Ti2Fe2Ir2SnAl [No. 115], -3% [110] uniaxial strain by r²SCAN (remark: doubtful) -> energy relative to the unstrained cell 7.616 meV/atom
CuGaSi2O6 [No. 146], (0001) biaxial strain, ε = -2% by PBEsol -> energy relative to the unstrained cell 12.35 meV/atom, mean in-plane stress, positive in tension -10.46 GPa
In7Pb5 [No. 25], biaxially strained by +2.25% in the (001) plane, cell otherwise fixed by r²SCAN+SOC (remark: doubtful) -> energy relative to the unstrained cell 7.471 meV/atom
Sr2CdGeN [No. 11], biaxially strained by -3% in the (001) plane, cell otherwise fixed by r²SCAN+D3(BJ) (remark: doubtful) -> energy relative to the unstrained cell 19.00 meV/atom
Fe5Si [No. 189], (0001) biaxial strain, ε = +1% by BLYP (remark: doubtful) -> energy relative to the unstrained cell 2.208 meV/atom, mean in-plane stress, positive in tension 2.269 GPa
MgZnSSe [No. 160], (10-10) biaxial strain, ε = -1% by AM05 -> energy relative to the unstrained cell 1.332 meV/atom, mean in-plane stress, positive in tension -0.935 GPa
PdSn4 [No. 68], +3% strain along [100], no Poisson relaxation by PET-MAD-S 1.6 (machine-learned potential) -> energy relative to the unstrained cell 5.430 meV/atom, uniaxial stress, positive in tension 2.340 GPa
Cd2HgZnTe4 [Cm], +4.5% shear strain between [001] and [010] by PET-MAD-S 1.6 (machine-learned potential) -> energy relative to the unstrained cell 3.347 meV/atom, shear stress 0.746 GPa
Hf3TiTa4Si4 [No. 38], -3% strain along [010], no Poisson relaxation by r²SCAN (remark: doubtful) -> energy relative to the unstrained cell 19.96 meV/atom
Nb2Ni2Zn3 [No. 12], +1% [010] uniaxial strain by SevenNet-l3i5 (machine-learned potential) -> energy relative to the unstrained cell 0.319 meV/atom, uniaxial stress, positive in tension 0.733 GPa
NbVO5 [No. 9], +2% [010] uniaxial strain by PET-OMAD-S (machine-learned potential) -> energy relative to the unstrained cell 1.937 meV/atom, uniaxial stress, positive in tension 2.738 GPa
NaFeAlH6 [No. 149], (0001) biaxial strain, ε = +1.5% by PET-MAD-S 1.6 (machine-learned potential) -> energy relative to the unstrained cell 2.247 meV/atom, mean in-plane stress, positive in tension 2.630 GPa